Calculated properties

## WC-type niobium mononitride (No. 187), Nb-site Ta (TaNb), x_Ta = 25%
LDA results
N(E) within ~0.4 eV of E<sub>F</sub>: 0.118 states/eV per atom

## ZnInAlS<sub>4</sub> (No. 160), neutral Al on the Zn site (AlZn), 28-atom supercell
PBE results
average outward movement of the atoms coordinating the defect site: -0.076 Å
maximum host-atom displacement Δr<sub>max</sub>: 0.274 Å

## In<sub>2</sub>AlSb<sub>2</sub>As (No. 44), (100) face, thickness t = 6.6 Å
PET-OMat-S (machine-learned potential) results
specific surface energy: 0.43 J m⁻²

## hexagonal CsMgCl3 (P63/mmc), (11-20) surface, 11.2 Å film
PET-MAD-S 1.6 (machine-learned potential) results
specific surface energy: 0.21 J m⁻²

## Na<sub>2</sub>Li<sub>2</sub>B<sub>2</sub>O<sub>5</sub> (No. 1)
LDA results
conduction-band effective mass: 0.59 m₀

## tungsten hemiboride (No. 140), (101) face, thickness t = 7.2 Å
r2SCAN results
electron work function: 4.29 eV

## tantalum monocarbide (No. 186)
PW91 results
N(E) within ~0.4 eV of E<sub>F</sub>: 0.367 states/eV per atom

## WMoSe<sub>2</sub>Te<sub>2</sub> (No. 6)
PBE+D3(BJ) results
V/N: 22.2 A^3/atom